Relaxed structures from a DFT study of NH2NH adsorbed on Rh(111) precovered with 1.9 (MeCp) per nm²

They can include metastable forms and reference structures, such as a clean host or a free molecule. Learned potentials proposed many of the starting structures, and made any amorphous part.

A slab (C18H24N2Rh100), relaxed in rev-vdW-DF2 with the first 50 atoms held:
144
Lattice="13.4753 0 0 -6.7377 11.67 0 0 0 25" pbc="T T F"
Rh 0 1.556 6
Rh 2.695 1.556 6
Rh 5.39 1.556 6
Rh 8.085 1.556 6
Rh 10.78 1.556 6
Rh -1.347 3.89 6
Rh 1.348 3.89 6
Rh 4.043 3.89 6
Rh 6.738 3.89 6
Rh 9.433 3.89 6
Rh -2.695 6.224 6
Rh 0 6.224 6
Rh 2.695 6.224 6
Rh 5.39 6.224 6
Rh 8.085 6.224 6
Rh -4.043 8.558 6
Rh -1.347 8.558 6
Rh 1.348 8.558 6
Rh 4.043 8.558 6
Rh 6.738 8.558 6
Rh -5.39 10.892 6
Rh -2.695 10.892 6
Rh 0 10.892 6
Rh 2.695 10.892 6
Rh 5.39 10.892 6
Rh 1.348 0.778 8.2
Rh 4.043 0.778 8.2
Rh 6.738 0.778 8.2
Rh 9.433 0.778 8.2
Rh 12.128 0.778 8.2
Rh 0 3.112 8.2
Rh 2.695 3.112 8.2
Rh 5.39 3.112 8.2
Rh 8.085 3.112 8.2
Rh 10.78 3.112 8.2
Rh -1.347 5.446 8.2
Rh 1.348 5.446 8.2
Rh 4.043 5.446 8.2
Rh 6.738 5.446 8.2
Rh 9.433 5.446 8.2
Rh -2.695 7.78 8.2
Rh 0 7.78 8.2
Rh 2.695 7.78 8.2
Rh 5.39 7.78 8.2
Rh 8.085 7.78 8.2
Rh -4.043 10.114 8.2
Rh -1.347 10.114 8.2
Rh 1.348 10.114 8.2
Rh 4.043 10.114 8.2
Rh 6.738 10.114 8.2
Rh 2.695 4.661 10.345
Rh 5.391 9.338 10.34
Rh 2.699 0.004 10.377
Rh 8.085 0 10.376
Rh 10.768 0.003 10.377
Rh -1.35 2.338 10.378
Rh 1.363 2.322 10.361
Rh 4.039 2.341 10.418
Rh 6.74 2.322 10.363
Rh 9.428 2.337 10.379
Rh -2.694 4.668 10.376
Rh -0.014 4.657 10.368
Rh 5.396 4.66 10.363
Rh 8.1 4.661 10.361
Rh -4.021 7.002 10.38
Rh -1.353 7.006 10.375
Rh 1.359 6.995 10.397
Rh 4.043 7.005 10.351
Rh 6.734 6.991 10.38
Rh -5.388 9.348 10.375
Rh -2.692 9.348 10.358
Rh -0.001 9.349 10.378
Rh 2.69 9.357 10.374
Rh -6.721 11.663 10.367
Rh -1.346 11.667 10.398
Rh 10.803 1.535 12.498
Rh -0.014 1.557 12.495
Rh 5.388 1.603 12.506
Rh 1.319 3.872 12.495
Rh 6.755 3.885 12.515
Rh 0.011 6.238 12.511
Rh 8.07 6.235 12.502
Rh -4.045 8.549 12.506
Rh 1.351 8.521 12.507
Rh -1.363 8.565 12.519
Rh 4.054 8.572 12.501
Rh 6.726 8.559 12.518
Rh 5.388 10.864 12.506
Rh 8.085 1.568 12.597
Rh 4.014 3.909 12.609
Rh 9.417 3.909 12.621
Rh 2.673 6.205 12.606
Rh 5.433 6.258 12.572
Rh -2.705 10.877 12.594
Rh 2.683 1.561 12.714
Rh -1.346 3.874 12.685
Rh -2.698 6.247 12.743
Rh -5.42 10.873 12.733
Rh -0.001 10.881 12.706
Rh 2.714 10.876 12.733
N 3.58 5.197 14.184
C 8.12 1.016 14.632
C 9.958 4.215 14.649
N 4.785 5.9 14.57
C -3.186 11.158 14.634
C 6.936 0.135 14.688
C 9.292 0.117 14.71
C 3.348 0.957 14.696
C 1.937 1.232 14.741
C 11.293 3.576 14.681
C -1.171 4.6 14.71
C -1.857 5.907 14.738
C 0.631 10.435 14.738
C -4.539 10.569 14.711
C -3.28 5.68 14.766
C 2.116 10.416 14.783
C -5.53 11.611 14.785
H 3.037 4.89 15.001
H 10.256 0.449 15.104
H 5.981 0.49 15.069
H 4.108 1.646 15.07
H 11.445 2.561 15.051
H -0.161 4.466 15.102
H 5.428 5.288 15.091
H 8.213 6.505 15.088
H -1.382 6.803 15.145
H 4.573 6.761 15.092
H -4.715 9.561 15.09
H 12.642 0.542 15.18
H 8.112 1.956 15.193
H 1.499 2.143 15.155
H 9.141 3.78 15.238
H 2.51 8.334 15.214
H 0.043 9.614 15.157
H -2.373 10.688 15.199
H 3.934 9.404 15.369
H 6.215 10.473 15.397
C 9.232 6.556 15.513
H -3.922 7.607 15.49
C 2.847 9.335 15.534
C 6.646 11.476 15.531
H 9.179 6.23 16.57
H 2.651 9.436 16.619
H -6.661 11.645 16.612

A slab (C18H24N2Rh100), relaxed in rev-vdW-DF2 with the first 50 atoms held:
144
Lattice="13.4753 0 0 -6.7377 11.67 0 0 0 25" pbc="T T F"
Rh 0 1.556 6
Rh 2.695 1.556 6
Rh 5.39 1.556 6
Rh 8.085 1.556 6
Rh 10.78 1.556 6
Rh -1.347 3.89 6
Rh 1.348 3.89 6
Rh 4.043 3.89 6
Rh 6.738 3.89 6
Rh 9.433 3.89 6
Rh -2.695 6.224 6
Rh 0 6.224 6
Rh 2.695 6.224 6
Rh 5.39 6.224 6
Rh 8.085 6.224 6
Rh -4.043 8.558 6
Rh -1.347 8.558 6
Rh 1.348 8.558 6
Rh 4.043 8.558 6
Rh 6.738 8.558 6
Rh -5.39 10.892 6
Rh -2.695 10.892 6
Rh 0 10.892 6
Rh 2.695 10.892 6
Rh 5.39 10.892 6
Rh 1.348 0.778 8.2
Rh 4.043 0.778 8.2
Rh 6.738 0.778 8.2
Rh 9.433 0.778 8.2
Rh 12.128 0.778 8.2
Rh 0 3.112 8.2
Rh 2.695 3.112 8.2
Rh 5.39 3.112 8.2
Rh 8.085 3.112 8.2
Rh 10.78 3.112 8.2
Rh -1.347 5.446 8.2
Rh 1.348 5.446 8.2
Rh 4.043 5.446 8.2
Rh 6.738 5.446 8.2
Rh 9.433 5.446 8.2
Rh -2.695 7.78 8.2
Rh 0 7.78 8.2
Rh 2.695 7.78 8.2
Rh 5.39 7.78 8.2
Rh 8.085 7.78 8.2
Rh -4.043 10.114 8.2
Rh -1.347 10.114 8.2
Rh 1.348 10.114 8.2
Rh 4.043 10.114 8.2
Rh 6.738 10.114 8.2
Rh 2.696 4.662 10.347
Rh 5.39 9.34 10.341
Rh 2.698 0.004 10.376
Rh 8.086 0.001 10.375
Rh 10.769 0.004 10.378
Rh 1.364 2.322 10.366
Rh 4.037 2.341 10.419
Rh 6.739 2.322 10.363
Rh 9.425 2.342 10.388
Rh 12.123 2.337 10.373
Rh -2.697 4.669 10.373
Rh -0.011 4.658 10.365
Rh 5.397 4.659 10.364
Rh 8.103 4.655 10.371
Rh -4.03 7.004 10.37
Rh -1.355 7.006 10.375
Rh 1.362 6.996 10.393
Rh 4.042 7.005 10.352
Rh 6.735 6.988 10.384
Rh -5.389 9.347 10.373
Rh -2.692 9.348 10.356
Rh 0 9.349 10.375
Rh 2.69 9.358 10.374
Rh -6.721 11.663 10.371
Rh -1.345 11.667 10.394
Rh 10.804 1.541 12.501
Rh -0.021 1.567 12.5
Rh 5.385 1.601 12.507
Rh 1.308 3.873 12.504
Rh 6.744 3.88 12.512
Rh 0.015 6.238 12.513
Rh 8.066 6.239 12.503
Rh 1.353 8.522 12.507
Rh -4.047 8.551 12.502
Rh -1.357 8.566 12.514
Rh 4.054 8.573 12.501
Rh 6.724 8.557 12.518
Rh 5.386 10.87 12.509
Rh 8.079 1.562 12.597
Rh -1.336 3.897 12.624
Rh 4.01 3.906 12.612
Rh 2.671 6.203 12.607
Rh 5.432 6.257 12.574
Rh -2.701 10.877 12.581
Rh 2.677 1.555 12.724
Rh 9.43 3.894 12.707
Rh -2.687 6.256 12.69
Rh -5.421 10.87 12.725
Rh -0.002 10.879 12.705
Rh 2.713 10.875 12.734
N 3.574 5.196 14.184
C 8.111 1.007 14.633
N 4.778 5.901 14.571
C -3.156 11.125 14.625
C 6.93 0.124 14.688
C 9.285 0.107 14.71
C 3.355 0.918 14.699
C 10.341 3.652 14.69
C -1.779 4.255 14.666
C 9.344 4.688 14.724
C -2.014 5.725 14.678
C -3.427 5.987 14.716
C 0.625 10.424 14.737
C -4.497 10.513 14.695
C 1.941 1.17 14.751
C 2.109 10.406 14.782
C -5.506 11.536 14.787
H 3.026 4.893 14.999
H 10.251 0.433 15.104
H 12.623 0.35 15.145
H 5.974 0.479 15.069
H 4.104 1.616 15.079
H 10.19 2.651 15.095
H 8.342 4.572 15.14
H 5.417 5.291 15.099
H -1.256 6.414 15.059
H 4.563 6.763 15.09
H -3.881 6.899 15.107
H -4.652 9.493 15.056
H 8.097 1.947 15.197
H 1.499 2.071 15.176
H 2.506 8.326 15.22
H 0.037 9.601 15.151
H -2.334 10.659 15.18
H 0.255 4.149 15.399
H 3.929 9.399 15.368
H 6.316 10.32 15.444
H -0.643 2.611 15.495
C 2.843 9.328 15.535
C 6.675 11.356 15.533
C -0.732 3.701 15.605
H 2.648 9.434 16.62
H -6.653 11.586 16.606
H -1.001 3.922 16.657

A slab (C18H24N2Rh100), relaxed in rev-vdW-DF2 with the first 50 atoms held:
144
Lattice="13.4753 0 0 -6.7377 11.67 0 0 0 25" pbc="T T F"
Rh 0 1.556 6
Rh 2.695 1.556 6
Rh 5.39 1.556 6
Rh 8.085 1.556 6
Rh 10.78 1.556 6
Rh -1.347 3.89 6
Rh 1.348 3.89 6
Rh 4.043 3.89 6
Rh 6.738 3.89 6
Rh 9.433 3.89 6
Rh -2.695 6.224 6
Rh 0 6.224 6
Rh 2.695 6.224 6
Rh 5.39 6.224 6
Rh 8.085 6.224 6
Rh -4.043 8.558 6
Rh -1.347 8.558 6
Rh 1.348 8.558 6
Rh 4.043 8.558 6
Rh 6.738 8.558 6
Rh -5.39 10.892 6
Rh -2.695 10.892 6
Rh 0 10.892 6
Rh 2.695 10.892 6
Rh 5.39 10.892 6
Rh 1.348 0.778 8.2
Rh 4.043 0.778 8.2
Rh 6.738 0.778 8.2
Rh 9.433 0.778 8.2
Rh 12.128 0.778 8.2
Rh 0 3.112 8.2
Rh 2.695 3.112 8.2
Rh 5.39 3.112 8.2
Rh 8.085 3.112 8.2
Rh 10.78 3.112 8.2
Rh -1.347 5.446 8.2
Rh 1.348 5.446 8.2
Rh 4.043 5.446 8.2
Rh 6.738 5.446 8.2
Rh 9.433 5.446 8.2
Rh -2.695 7.78 8.2
Rh 0 7.78 8.2
Rh 2.695 7.78 8.2
Rh 5.39 7.78 8.2
Rh 8.085 7.78 8.2
Rh -4.043 10.114 8.2
Rh -1.347 10.114 8.2
Rh 1.348 10.114 8.2
Rh 4.043 10.114 8.2
Rh 6.738 10.114 8.2
Rh 6.739 2.333 10.344
Rh 2.689 4.664 10.349
Rh -1.346 2.333 10.377
Rh 1.334 2.324 10.355
Rh 4.033 2.349 10.392
Rh 9.439 2.343 10.383
Rh -2.696 4.67 10.375
Rh -0.015 4.673 10.361
Rh 5.392 4.668 10.354
Rh 8.106 4.658 10.371
Rh -4.025 6.996 10.369
Rh -1.35 7.008 10.395
Rh 1.355 7.001 10.412
Rh 4.04 7.009 10.354
Rh 6.731 6.997 10.388
Rh -5.385 9.348 10.378
Rh -2.681 9.332 10.36
Rh 0.004 9.331 10.382
Rh 2.683 9.329 10.366
Rh 5.387 9.351 10.37
Rh -4.049 11.661 10.38
Rh -1.332 11.665 10.378
Rh 1.341 11.664 10.372
Rh 4.046 11.664 10.383
Rh 6.738 11.666 10.371
Rh 10.743 1.539 12.502
Rh 2.709 1.565 12.512
Rh 5.387 1.586 12.522
Rh 8.057 1.572 12.521
Rh 1.306 3.857 12.507
Rh 6.738 3.868 12.504
Rh 0.015 6.206 12.5
Rh 8.074 6.242 12.498
Rh 6.738 8.536 12.504
Rh -4.027 8.565 12.507
Rh 4.042 8.561 12.506
Rh -2.709 10.901 12.502
Rh 2.697 10.897 12.506
Rh 0.005 1.553 12.592
Rh -1.347 3.882 12.585
Rh 4.011 3.88 12.608
Rh 2.684 6.183 12.594
Rh 5.434 6.243 12.577
Rh -1.357 8.584 12.626
Rh 9.408 3.88 12.742
Rh -2.702 6.234 12.708
Rh 1.365 8.54 12.689
Rh -5.378 10.878 12.735
Rh -0.011 10.926 12.731
Rh 5.375 10.88 12.709
N 3.563 5.167 14.175
C -0.006 1.011 14.631
C -1.804 4.141 14.625
N 4.765 5.865 14.575
C 1.171 0.12 14.714
C 12.286 0.124 14.69
C 10.31 3.566 14.71
C -1.982 5.607 14.683
C -3.385 5.908 14.743
C 0.556 8.294 14.689
C -0.796 8.902 14.653
C 1.542 9.342 14.709
C 5.994 10.428 14.736
C 0.828 10.632 14.73
C 9.339 4.629 14.791
C -5.996 10.416 14.783
C -0.59 10.373 14.758
H 3.019 4.837 14.982
H 2.127 0.475 15.106
H 11.317 0.461 15.064
H 10.123 2.564 15.102
H 5.388 5.25 15.115
H -1.2 6.264 15.059
H 4.544 6.724 15.095
H 0.743 7.286 15.063
H 2.557 9.233 15.096
H -2.598 11.117 15.06
H 1.281 11.543 15.126
H 0.004 1.95 15.193
H -0.982 3.686 15.186
H -3.802 6.823 15.169
H 7.842 8.335 15.234
H -1.605 8.455 15.247
H 5.411 9.605 15.156
H 7.496 3.62 15.333
H 7.414 5.409 15.318
H 5.417 0.64 15.39
H -4.186 9.367 15.35
C -5.271 9.332 15.534
C -1.581 11.244 15.474
C 8.05 4.543 15.563
H -1.617 10.965 16.546
H 8.262 4.569 16.649
H -5.443 9.45 16.622

A slab (C18H24N2Rh100), relaxed in rev-vdW-DF2 with the first 50 atoms held:
144
Lattice="13.4753 0 0 -6.7377 11.67 0 0 0 25" pbc="T T F"
Rh 0 1.556 6
Rh 2.695 1.556 6
Rh 5.39 1.556 6
Rh 8.085 1.556 6
Rh 10.78 1.556 6
Rh -1.347 3.89 6
Rh 1.348 3.89 6
Rh 4.043 3.89 6
Rh 6.738 3.89 6
Rh 9.433 3.89 6
Rh -2.695 6.224 6
Rh 0 6.224 6
Rh 2.695 6.224 6
Rh 5.39 6.224 6
Rh 8.085 6.224 6
Rh -4.043 8.558 6
Rh -1.347 8.558 6
Rh 1.348 8.558 6
Rh 4.043 8.558 6
Rh 6.738 8.558 6
Rh -5.39 10.892 6
Rh -2.695 10.892 6
Rh 0 10.892 6
Rh 2.695 10.892 6
Rh 5.39 10.892 6
Rh 1.348 0.778 8.2
Rh 4.043 0.778 8.2
Rh 6.738 0.778 8.2
Rh 9.433 0.778 8.2
Rh 12.128 0.778 8.2
Rh 0 3.112 8.2
Rh 2.695 3.112 8.2
Rh 5.39 3.112 8.2
Rh 8.085 3.112 8.2
Rh 10.78 3.112 8.2
Rh -1.347 5.446 8.2
Rh 1.348 5.446 8.2
Rh 4.043 5.446 8.2
Rh 6.738 5.446 8.2
Rh 9.433 5.446 8.2
Rh -2.695 7.78 8.2
Rh 0 7.78 8.2
Rh 2.695 7.78 8.2
Rh 5.39 7.78 8.2
Rh 8.085 7.78 8.2
Rh -4.043 10.114 8.2
Rh -1.347 10.114 8.2
Rh 1.348 10.114 8.2
Rh 4.043 10.114 8.2
Rh 6.738 10.114 8.2
Rh -2.697 4.673 10.348
Rh 1.351 7.004 10.348
Rh 5.38 0.004 10.372
Rh 1.345 2.345 10.384
Rh 4.047 2.344 10.363
Rh 6.745 2.349 10.382
Rh 9.44 2.325 10.356
Rh 12.122 2.323 10.363
Rh -0.001 4.666 10.356
Rh 2.706 4.665 10.374
Rh 5.391 4.669 10.379
Rh 8.075 4.665 10.37
Rh -4.049 7.018 10.39
Rh -1.337 7.001 10.394
Rh 4.037 6.99 10.422
Rh 6.724 6.997 10.367
Rh -5.38 9.326 10.367
Rh -2.696 9.336 10.374
Rh -0.01 9.335 10.355
Rh 2.696 9.348 10.372
Rh 5.39 9.342 10.372
Rh -4.029 11.668 10.371
Rh 1.354 11.659 10.374
Rh 4.046 11.666 10.37
Rh 6.737 11.656 10.379
Rh 5.384 1.548 12.502
Rh 0.021 1.559 12.511
Rh 2.698 1.562 12.52
Rh 8.082 1.567 12.501
Rh -1.376 3.882 12.515
Rh 9.447 3.882 12.506
Rh -2.688 6.188 12.505
Rh 8.092 6.227 12.508
Rh 1.328 8.608 12.505
Rh 4.04 8.557 12.51
Rh 6.744 8.559 12.505
Rh -5.399 10.893 12.504
Rh 0.012 10.908 12.505
Rh 10.783 1.573 12.617
Rh 1.335 3.833 12.572
Rh 4.056 3.876 12.627
Rh 0.004 6.255 12.588
Rh 2.641 6.263 12.579
Rh -1.348 8.557 12.594
Rh 6.753 3.872 12.727
Rh 5.368 6.245 12.703
Rh -4.048 8.54 12.747
Rh -2.69 10.911 12.694
Rh 2.683 10.899 12.709
Rh 5.409 10.895 12.697
N 1.293 5.985 14.178
N 1.264 4.591 14.563
C -1.834 8.841 14.635
C 9.617 0.101 14.694
C 11.974 0.131 14.684
C 10.784 1.025 14.666
C 4.621 4.21 14.651
C 6.935 4.735 14.725
C 4.781 5.686 14.705
C 6.183 6.004 14.715
C -1.969 10.312 14.678
C 3.337 10.408 14.726
C 4.815 10.426 14.723
C -3.365 10.658 14.727
C 5.995 3.644 14.751
C -3.212 8.292 14.76
C -4.136 9.398 14.756
H 0.382 4.353 15.035
H 1.263 6.611 14.994
H -1.16 10.954 15.033
H 8.653 0.419 15.094
H 12.938 0.484 15.061
H 5.589 1.548 15.106
H 2.075 4.338 15.142
H 7.949 4.66 15.124
H -2.863 6.167 15.052
H 4.008 6.351 15.094
H 6.6 6.937 15.099
H 2.764 9.573 15.133
H 5.408 9.606 15.132
H -3.763 11.593 15.125
H -1.025 8.361 15.201
H -5.142 9.347 15.18
H 3.859 3.718 15.276
H 7.277 2.036 15.411
H 9.876 2.851 15.406
H 11.649 2.869 15.403
C 6.231 2.36 15.492
H 8.965 6.711 15.463
C -3.451 6.999 15.486
C 10.769 2.231 15.581
H -3.143 7.11 16.544
H 10.773 1.912 16.642
H 5.99 2.501 16.564
